{"compound": "ZrCl4 adsorbed on GaN(10-10), with one F on each top Ga and one H on each top N", "system": "coverage 1.01 per nm², intact", "method": "r²SCAN+rVV10", "remark": "at best metastable, as a reacted form is lower in r2SCAN+rVV10", "net atoms-in-molecules (Bader) charge on the adsorbate [e]": 0.03, "change in vacuum level on adsorption [eV]": 0.81}